1. LuU2SbO4 [#123]: DFT-r2SCAN net moment 0.00 μB/atom
2. CrO(OH) (chromium(III) oxyhydroxide) [#33]: r2SCAN+U (remark: the magnetic order is undecided) net moment 0.75 μB/atom
3. Cs2AgRhCl6 [#164]: r2SCAN+rVV10 net moment 0.00 μB/atom
4. Li3CoMnO5 [#12]: DFT-r2SCAN net moment 0.00 μB/atom
5. BiFe2F3 [C2]: r2SCAN+U net moment 0.00 μB/atom
6. RbPt2S3 [#166]: DFT-r2SCAN net moment 0.00 μB/atom
7. Mn2Mo3O8 [#160]: r2SCAN+U+rVV10 net moment 0.00 μB/atom
8. Na4Mn2(P2O7)F6 [#13]: r2SCAN+U (remark: the magnetic order is undecided) net moment 0.00 μB/atom
9. Nd2FeO5 [#5]: r2SCAN+U (remark: 4f moments left out) net moment 0.00 μB/atom
10. rutile (titanium(IV) oxide): DFT-PBE net moment 0.00 μB/atom
11. Rb2CuVS4 [#5]: r2SCAN+rVV10 net moment 0.00 μB/atom
12. LiAg3Te2 [#2]: r2SCAN+rVV10 net moment 0.00 μB/atom